Calculated properties

ωB97M-V//ωB97X-D3(BJ) predicts that the gas-phase dissociative electron attachment e⁻ + InHMe → InMe⁻ + H (remark: not checked against measurements) has a thermochemical reaction threshold ΔE(0 K) of 1.31 eV.

DD-RSH-CAM gives O(S) in 2H-tungsten disulphide (space group P63/mmc, hexagonal) a nearest-neighbour O–W distance, charge state 0 of 2.06 angstrom and an off-center displacement of O (charge state 0) of 0.48 angstrom.

harmonic transition-state theory on RPBE//rev-vdW-DF2 gives the surface reaction CNH2(ads) → NH2(ads) + C(ads) on the Si/Ti-terminated (131) face of C54-TiSi2 (lattice parameters a < b < c) (remark: the surface itself rearranges) a log10 of the forward rate coefficient in s⁻¹ at 200 °C of 2.3, a log10 of the forward rate coefficient in s⁻¹ at 300 °C of 4.3, a log10 of the forward rate coefficient in s⁻¹ at 400 °C of 5.7 and a log10 of the reverse reaction rate per site in s⁻¹ at unit coverages and 300 °C of 2.9.

r²SCAN+rVV10//rev-vdW-DF2 gives Al(CH3CH(CH2)CH3)2I on Al-terminated Al3Ta(110) (remark: the same calculation in rev-vdW-DF2 missed its lab check on binding energies; some starts fell apart, so it may be short-lived) a free energy of adsorption with harmonic vibrational contributions at 200 °C and 10 Pa of -0.33 eV, a free energy of adsorption with harmonic vibrational contributions at 300 °C and 10 Pa of -0.03 eV and a free energy of adsorption with harmonic vibrational contributions at 400 °C and 10 Pa of 0.28 eV.

HSE06 predicts that V_O + N near the interface of a-HfO2 on a-In3GaZn2O8 (0.0 Å into the a-HfO2 from interface 2) (remark: one site in one model; a metastable level; the glass itself may hold the carrier; includes a wider rearrangement of the stack; this method missed its lab check) has a thermodynamic charge-state transition energy (+1/0) measured from the valence band top of amorphous In3GaZn2O8 of 2.20 eV.

rev-vdW-DF2//r²SCAN+rVV10 predicts that RuCp2 adsorbed on bare monoclinic ZrO2(-111) (adsorbed without dissociation, 0.75/nm²) (remark: not checked against measurements) has an adsorption energy (negative if bound) of -0.72 eV.

B2GP-PLYP-D3(BJ)//ωB97X-D3(BJ) predicts that the gas-phase ion-pair formation e⁻ + Si(NMe2)3(OEt) → Si(NMe2)2(OEt)⁺ + NMe2⁻ + e⁻ (remark: not checked against measurements) has a thermochemical reaction threshold ΔE(0 K) of 8.94 eV.

HISS gives an O vacancy with added H near the interface of orthorhombic Hf0.5Zr0.5O2(100) on amorphous SiO2 (0.7 Å into the orthorhombic Hf0.5Zr0.5O2 from interface 1) (remark: one site in one model; the passivant doesn't stay bonded at the defect; its depth differs with its charge; not checked against measurements) a binding energy with respect to atomic H (positive = exothermic binding), q = +2 → +2 of 1.16 eV.

rev-vdW-DF2//r²SCAN+rVV10 predicts that the reaction SiH2* → SiH* + H* (decomposition of an adsorbed fragment; the group's H moves to a surface Si atom that is bonded to its site) bridging neighbouring atoms of two dimers in one row (Si and Si) on otherwise clean Si(001)-2×1 under −1.5% in-plane strain (cell cross-section 2.29 nm² parallel to the surface) (remark: r2SCAN+rVV10 missed its lab check on barriers; a spin crossing wasn't calculated; a state with two lone dangling bonds may have a lower, spin-polarized form; its electronic state is in doubt) has a ΔE‡_rev of 0.65 eV.

r²SCAN gives C interstitial at the 53° asymmetric GB (12 -10 -2 3)/(-4 -6 10 13) in hcp Ru (MLIP stability rank 50/123 (rank 1 most stable), solute coverage 0.77 atoms/nm²) (remark: not checked against measurements) a segregation energy relative to the most stable bulk Ru site (negative = bound) of -0.48 eV.

r²SCAN gives an In atom (with a share of the trapped electrons; neighbours O at 2.05, 2.12, 2.22 and 2.36 Å; nearest metal In at 2.74 Å; 2.78 Å from the defect) at interstitial H (charge -1; as a hydroxyl; nearest metals Ga at 2.4 Å, In at 2.7 Å, In at 2.8 Å, Zn at 3.0 Å and In at 3.0 Å) in amorphous In-Ga-Zn-O (In:Ga:Zn = 1:1:2) (remark: such values missed their lab check, which had only other elements; a learned potential made the glass; it may ionize in a larger cell; metals trap two of the electrons, and in HSE06 such forms are almost never as stable as charge +1; includes a lasting rearrangement of the glass) a ¹¹⁵In quadrupolar coupling constant C_Q of -347 MHz and a quadrupolar asymmetry of 0.60.

r²SCAN+rVV10 predicts that GeCl4 adsorbed on amorphous Al2O3 with 7.2 OH per nm² (1.11 nm² cell) (remark: includes a surface proton's move; one patch of a glass that a learned potential made; the slab has a lower form) has a shortest distance from the molecule's Ge to the surface's O of 2.00 angstrom, a shortest distance from the molecule's Cl to the surface's H of 2.44 angstrom, a maximum adsorption-induced Ge–Cl bond stretching in the molecule of 5 % and an adsorbate net charge from Bader analysis of -0.14 e.

optB86b-vdW on r²SCAN geometries gives vacancy-assisted Ni migration in tantalum monocarbide (space group Fm-3m, cubic) (substitutional on the C site, paired with V_C) (remark: the same calculation in r2SCAN missed its lab check) an activation energy for diffusion with a frozen-in vacancy concentration of 2.68 eV.

scalar-relativistic r²SCAN gives a pair of neutral B and Ne atoms in vacuum (lowest electronic state found, head-on collision, vs. center-of-mass energy) (remark: not checked against measurements) a minimum approach distance at an energy of 1000 eV of 0.2221 angstrom and a minimum approach distance at an energy of 3000 eV of 0.1202 angstrom.

r²SCAN with half a core hole gives an O atom (neighbours Ga at 1.86 Å (which has 4 O), Zn at 2.09 Å (4 O), In at 2.13 Å (5 O), In at 2.39 Å (6 O)) in amorphous In-Ga-Zn-O (In:Ga:Zn = 1:3:2) (sample 2, generated by quenching, no defect introduced, smeared by 1 eV, energy axis anchored to the peak position measured for ZnO) (remark: such values missed their lab check; a learned potential made the glass) an oxygen K-edge XAS onset (0.25 Mb cross-section threshold) of 532.19 eV, an intensity-weighted mean energy of the O K-edge absorption (528–548 eV) of 538.75 eV, a 1st peak energy in O K-XANES (of 2 peaks) of 534.2 eV and an energy position of oxygen K-edge XANES peak 2 of 2 of 536.8 eV.

ωB97M-V//ωB97X-D3(BJ) predicts that the reaction CoCl(CO)3⁺(g) → CoCl(CO)2⁺(g) + CO(g) (remark: not checked against measurements; far from the other functionals; a ground state's spin is unsure) has a D(0 K) of 1.04 eV.